{"formula": "SiC", "sg": "F-43m", "case": "P on C's site at the perfect screw dislocation, Burgers vector 1/2⟨110⟩, line along ⟨110⟩, core structure: glide set, reconstructed with a double period, one defect per 12.3 Å of line", "xc": "HSE06 on r²SCAN geometries", "remark": "not checked against measurements", "most stable charge state (at the core, Fermi level at mid-gap) [e]": 1, "most stable charge state (in the bulk, Fermi level at mid-gap) [e]": 1}
{"formula": "GaP", "sg": "F-43m", "case": "Zn on Ga's site at the P core of the Lomer edge dislocation, Burgers vector 1/2⟨110⟩, line along ⟨110⟩, glide plane (001), core structure: 5/7 ring, one defect per 15.4 Å of line", "xc": "HSE06 on r²SCAN geometries", "remark": "not checked against measurements; the crystal between the cell's cores is strongly sheared", "most stable charge state (at the core, Fermi level at mid-gap) [e]": -1, "most stable charge state (in the bulk, Fermi level at mid-gap) [e]": -1}
{"formula": "elemental silicon (Si)", "sg": "Fd-3m", "case": "Ga_i at the Lomer dislocation, Burgers vector 1/2⟨110⟩, line along ⟨110⟩, glide plane (001), core structure: 5/7 ring, one defect per 15.4 Å of line", "xc": "HSE06 on r²SCAN geometries", "remark": "not checked against measurements; the crystal between the cell's cores is strongly sheared", "most stable charge state (at the core, Fermi level at mid-gap) [e]": 1, "most stable charge state (in the bulk, Fermi level at mid-gap) [e]": 1, "transition level above the bulk valence band (+1/-1, at the core) [eV]": 0.71}
{"formula": "lanthanum interstitial in amorphous Y2O3", "case": "electron chemical potential at midgap", "xc": "r²SCAN+rVV10 on r²SCAN geometries", "remark": "not checked against measurements; a learned potential made the glass", "most stable charge state [e]": 3}
{"formula": "aluminium nitride (AlN)", "sg": "P6_3mc", "case": "Ge replacing Al at a mixed edge–screw threading dislocation with an a+c Burgers vector, b = (1/3)⟨11-23⟩, u = [0001], gliding on (1-100), lowest-energy core of those found, linear defect density 1/(10.0 Å)", "xc": "HSE06 on r²SCAN geometries", "remark": "not checked against measurements", "most stable charge state (at the core, Fermi level at mid-gap) [e]": 1, "most stable charge state (in the bulk, Fermi level at mid-gap) [e]": 1, "transition level above the bulk valence band (+1/-1, at the core) [eV]": 3.00, "transition level above the bulk valence band (+1/-1, in the bulk) [eV]": 4.76}
{"formula": "an extra Ca atom in amorphous LaAlO3", "case": "Fermi level at mid-gap", "xc": "PBEsol on r²SCAN geometries", "remark": "not checked against measurements; a learned potential made the glass", "most stable charge state [e]": 2}
{"formula": "germanium (Ge)", "sg": "Fd-3m", "case": "As substituting for Ge at the Lomer dislocation, Burgers vector 1/2⟨110⟩, line along ⟨110⟩, glide plane (001), core structure: 5/7 ring, one defect per 16.1 Å of line", "xc": "HSE06 on r²SCAN geometries", "remark": "not checked against measurements; an electronic state is unsure; the crystal between the cell's cores is strongly sheared", "most stable charge state (at the core, Fermi level 12% of the way up the gap) [e]": 1, "most stable charge state (in the bulk, Fermi level 12% of the way up the gap) [e]": 1}
{"formula": "zinc interstitial in amorphous Ga2O3", "case": "electron chemical potential at midgap", "xc": "DD-PBE0 on r²SCAN geometries", "remark": "not checked against measurements; a learned potential made the glass", "most stable charge state [e]": 2}
{"formula": "an extra Co atom in amorphous SiO2 of low density", "case": "Fermi level at mid-gap", "xc": "PBEsol on r²SCAN geometries", "remark": "not checked against measurements; the glass is a bond-switching model; a higher charge may be more stable", "most stable charge state [e]": 1}
{"formula": "an extra Ni atom in amorphous Al3O3N", "case": "Fermi level at mid-gap", "xc": "r²SCAN+rVV10 on r²SCAN geometries", "remark": "not checked against measurements; a learned potential made the glass", "most stable charge state [e]": 1}
{"formula": "ruthenium interstitial in amorphous GeSe", "case": "electron chemical potential at midgap", "xc": "r²SCAN+rVV10 on r²SCAN geometries", "remark": "not checked against measurements; a learned potential made the glass", "most stable charge state [e]": 0.00}
{"formula": "one Y interstitial in organosilicate glass (SiCOH) with one CH3 per Si", "case": "electron chemical potential at midgap", "xc": "DD-PBE0 on r²SCAN geometries", "remark": "not checked against measurements; the glass is a bond-switching model; a higher charge may be more stable", "most stable charge state [e]": 1}
{"formula": "single interstitial Ge atom in a-SiOCN:H with 11% H", "case": "electron chemical potential at midgap", "xc": "r²SCAN+rVV10 on r²SCAN geometries", "remark": "not checked against measurements; the glass is a bond-switching model; no lower charge was tried", "most stable charge state [e]": 0.00}
{"formula": "interstitial Ti in porous organosilicate glass (SiCOH) (methyl:Si ratio 2:3)", "case": "electron chemical potential at midgap", "xc": "DD-PBE0 on r²SCAN geometries", "remark": "not checked against measurements; the glass is a bond-switching model; a higher charge may be more stable", "most stable charge state [e]": 2}
{"formula": "gallium(III) antimonide (GaSb)", "sg": "F-43m", "case": "interstitial O at the core of the 30° Shockley partial dislocation with Sb core atoms, Burgers vector 1/6⟨112⟩, line along ⟨110⟩, glide plane (111), core structure: glide set, with its core atoms paired along the line, one defect per 17.3 Å of line", "xc": "HSE06 on r²SCAN geometries", "remark": "not checked against measurements; an electronic state is unsure", "most stable charge state (at the core, Fermi level at mid-gap) [e]": 0.00, "most stable charge state (in the bulk, Fermi level at mid-gap) [e]": 0.00, "transition level above the bulk valence band (0/-2, at the core) [eV]": 0.55}